First-principles data

Crystal	Symmetry	System	Theory	Remark	Energy of substitution [eV]
HfSeTe	Cm	I at the Te position (I$_{\mathrm{Te}}$) (site 4 of 5), 1 in 10	r2SCAN+rVV10	doubtful: it includes the strain energy of another functional's geometry	-0.3
AlGa$_3$In$_3$As$_7$	Cm	Zn at the Ga position (Zn$_{\mathrm{Ga}}$) (site 2 of 3), 1 in 9	HSE06	doubtful: it includes the strain energy of another functional's geometry	1.0
Cu2InSeS2	Cc	Te substituting for Se, 1 in 6	HSE06	-	0.2
Fe$_6$MgP$_4$	P-6m2	As at the P position (As$_{\mathrm{P}}$) (6-fold site), 1 in 12	TM	doubtful: it includes the strain energy of another functional's geometry	1.0
SrAgCu2Sb2	P-3m1	La substituting for Sr, 1 in 4	r2SCAN	-	-0.7
Mo$_3$NbSe$_4$Te$_4$	P3m1	In at the Mo position (In$_{\mathrm{Mo}}$) (next to 6 Se), 1 in 9	MS0	doubtful: it includes the strain energy of another functional's geometry	3.2
Ba2RhBiN	P4/mmm	B substituting for N, 1 in 6	HSE06	-	2.1
MgCuMn3O8	C2/m	Sb_Mn (site 1 of 2), 1 out of 6	r2SCAN	doubtful: it includes the strain energy of another functional's geometry	1.3
D019 Co$_3$W	P6$_3$/mmc	Ti at the W position (Ti$_{\mathrm{W}}$), 1 in 6	BLYP	doubtful: it includes the strain energy of another functional's geometry	-0.9
AgRhF$_6$	R-3	Li at the Ag position (Li$_{\mathrm{Ag}}$), 1 in 4	PBEsol	-	-3.5
Co$_5$Fe$_3$	P4mm	Mo at the Fe position (Mo$_{\mathrm{Fe}}$) (site 1 of 3), 1 in 12	PBEsol	-	0.8
AlGaNP	P-4m2	O at the N position (O$_{\mathrm{N}}$), 1 in 8	HSE06	-	-1.8
Hg$_3$Ca$_5$	Fmmm	In at the Hg position (In$_{\mathrm{Hg}}$) (9-fold site), 1 in 12	AM05	doubtful: it includes the strain energy of another functional's geometry	0.3
Sn3Ge3Si2	Pmm2	C substituting for Si (next to 2 Ge and 2 Sn), 1 in 8	HSE06	doubtful: the cell isn't fully relaxed	2.8
ZnNi$_4$U	F-43m	Ga at the Zn position (Ga$_{\mathrm{Zn}}$), 1 in 4	r2SCAN	-	-0.2
AlN (aluminium nitride)	R3m	As at the N position (As$_{\mathrm{N}}$) (site 2 of 5), 1 in 35	SCAN	doubtful: it includes the strain energy of another functional's geometry	5.8
AlTiN	I-4m2	Zr at the Ti position (Zr$_{\mathrm{Ti}}$), 1 in 10	PBEsol	-	0.2
Zn$_2$Ca$_2$Sr	P4/mbm	Mg at the Zn position (Mg$_{\mathrm{Zn}}$), 1 in 12	AM05	doubtful: it includes the strain energy of another functional's geometry	0.2
SrWO4	C2/c	Ni substituting for W, 1 in 4	r2SCAN+rVV10	-	11.1
AlMoB$_4$	Immm	S at the B position (S$_{\mathrm{B}}$), 1 in 16	r2SCAN	-	3.8
RuVNb$_4$	P4/mmm	Cu at the Ru position (Cu$_{\mathrm{Ru}}$), 1 in 4	r2SCAN+SOC	-	1.7
wurtzite indium monoarsenide	P6$_3$mc	Ag at the In position (Ag$_{\mathrm{In}}$), 1 in 18	HSE06	doubtful: it includes the strain energy of another functional's geometry	2.5
ScAl2CNO	R-3m	Cl substituting for O, 1 in 8	LDA	doubtful: it includes the strain energy of another functional's geometry	5.0
Ga$_7$BAs$_4$Sb$_4$	Amm2	In at the Ga position (In$_{\mathrm{Ga}}$) (site 3 of 5), 1 in 14	HSE06	doubtful: it includes the strain energy of another functional's geometry	0.3
Ba2AuTe2F2	P-4m2	I substituting for Te, 1 in 8	PBEsol	-	-1.2
Au$_3$La$_3$Sb$_4$	I-43d	P at the Sb position (P$_{\mathrm{Sb}}$), 1 in 16	HSE06	-	0.7
PdZrSrTe$_3$	P2$_1$/m	Fe at the Pd position (Fe$_{\mathrm{Pd}}$), 1 in 4	GAM	doubtful: this method may have relaxed the cell to another structure than the given one	1.6
Mo$_5$Ta$_4$Ti	P4/mmm	Hf at the Ti position (Hf$_{\mathrm{Ti}}$), 1 in 4	OFR2	doubtful: it includes the strain energy of another functional's geometry	0.2
SbAsS$_3$	Pnma	Bi at the Sb position (Bi$_{\mathrm{Sb}}$), 1 in 8	r2SCAN+D3(BJ)	doubtful: the cells may differ in a second way, such as a distortion that only some of them made, so their differences needn't come from the stated change	-0.4
β′-Mg$_9$Si$_5$	-	Sb at the Mg position (Sb$_{\mathrm{Mg}}$) (11-fold site), 1 in 18	PBEsol	-	1.1
Ga$_5$InS$_6$	P3m1	Sn at the In position (Sn$_{\mathrm{In}}$), 1 in 4	MS-B86bl	doubtful: it includes the strain energy of another functional's geometry	1.5
W$_2$Nb$_2$S$_5$Se$_3$	P1	P at the Se position (P$_{\mathrm{Se}}$) (site 1 of 3), 1 in 6	rVV10	-	1.2